Computed values

W₂Mo₄AlGa (space group P1, No. 1) | r2SCAN+SOC (remark: doubtful: it includes the strain energy of another functional's geometry) | energy relative to the Pmmm order -1.107 meV/atom
VPdPt (space group Fmm2, No. 42) | r2SCAN+SOC (remark: doubtful: it includes the strain energy of another functional's geometry) | energy relative to the Pmmm order -7.134 meV/atom
Pb₄SSeTe₂ (space group C2, No. 5) | HSE06 hybrid DFT (remark: doubtful: the cells may differ in a second way, such as a distortion that only some of them made, so their differences needn't come from the stated change) | energy relative to the Pmmm order -27.18 meV/atom
Cs₄AuH₃ (space group Pmm2, No. 25) | TPSSh (remark: doubtful: it includes the strain energy of another functional's geometry) | energy relative to the Pmmm order 0.010 meV/atom
TiV3Mn4 (space group Fmmm) | r2SCAN meta-GGA (remark: doubtful: it includes the strain energy of another functional's geometry) | energy relative to the Pmmm order 2.184 meV/atom
Ba₂AgAuIn (space group Imm2, No. 44) | SCAN+rVV10 (remark: doubtful: it includes the strain energy of another functional's geometry) | energy relative to the Pmmm order -4.644 meV/atom
NiPdIn2 (space group Pmmm), P4/mmm order | SevenNet-0 (machine-learned potential) | energy relative to the Pmmm order 14.07 meV/atom